We ran rev-vdW-DF2//r2SCAN+rVV10 on the reaction Hf* + TiCl4(g) → [1 Ti in Hf's place]* + HfCl4(g) at a top Hf atom (originally bonded to 5 O) on clean amorphous HfO$_2$ surface (A = 1.19 nm² per surface cell) (remark: not checked against measurements; one patch of a glass that a learned potential made) and found that its ΔE of the conversion reaction is 0.36 eV. We ran r2SCAN+rVV10 on the reaction Zn* + BCl3(g) → [1 B in Zn's place, with 1 Cl adsorbed]* + ZnCl2(g) at a top Zn atom (originally bonded to 3 O) on wurtzite-type ZnO(10-10), clean surface (A = 1.34 nm² per surface cell) (remark: not checked against measurements) and found that its ΔE of the conversion reaction is -2.87 eV. We ran r2SCAN+rVV10 on the reaction Ga* + AlCl3(g) → [1 Al in Ga's place]* + GaCl3(g) at a top Ga atom (originally bonded to 3 O) on bare β-Ga2O3(010) (1.37 nm² cell) (remark: not checked against measurements; the surface is metastable, as it has a lower form) and found that its ΔE of the conversion reaction is -1.15 eV. When the reaction Sn* + 2 Ga(CH3)3(g) → [2 Ga in Sn's place, with 2 CH3 adsorbed]* + Sn(CH3)4(g) at a top Sn atom (originally bonded to 5 O) on bare rutile SnO2(110) (1.29 nm² cell) is calculated with ωB97M-V//r2SCAN+rVV10 (remark: not checked against measurements; a state may be metastable; sensitive to the slab's thickness), the ΔE of the conversion reaction is -4.16 eV. When the reaction Mg* + In(CH3)3(g) → [1 In in Mg's place, with 1 CH3 adsorbed]* + Mg(CH3)2(g) at a top Mg atom (originally bonded to 5 O) on bare MgO(100) (1.41 nm² cell) is calculated with r2SCAN+rVV10 (remark: not checked against measurements), the ΔE of the conversion reaction is 2.19 eV. When the reaction In* + TaF5(g) → [1 Ta in In's place, with 2 F adsorbed]* + InF3(g) at a top In atom (originally bonded to 5 O) on clean (111) surface of bixbyite In$_2$O$_3$ (A = 1.78 nm² per surface cell) is calculated with rev-vdW-DF2//r2SCAN+rVV10 (remark: not checked against measurements), the ΔE of the conversion reaction is 0.54 eV. We ran RPBE//r2SCAN+rVV10 on the reaction Ti* + 2 AlCl3(g) → [2 Al in Ti's place, with 2 Cl adsorbed]* + TiCl4(g) at a top Ti atom (originally bonded to 5 O) on clean anatase TiO$_2$(101) (A = 1.55 nm² per surface cell) (remark: not checked against measurements) and found that its ΔE of the conversion reaction is -2.10 eV. We ran r2SCAN+rVV10 on the reaction Zr* + HfCl4(g) → [1 Hf in Zr's place]* + ZrCl4(g) at a top Zr atom (originally bonded to 6 O) on clean monoclinic ZrO$_2$(-111) surface (A = 1.33 nm² per surface cell) (remark: not checked against measurements) and found that its ΔE of the conversion reaction is -0.02 eV. When the reaction Y* + MoF6(g) → [1 Mo in Y's place, with 3 F adsorbed]* + YF3(g) at a top Y atom (originally bonded to 5 O) on bare bixbyite Y2O3(111) (1.94 nm² cell) is calculated with rev-vdW-DF2//r2SCAN+rVV10 (remark: not checked against measurements), the ΔE of the conversion reaction is -5.17 eV.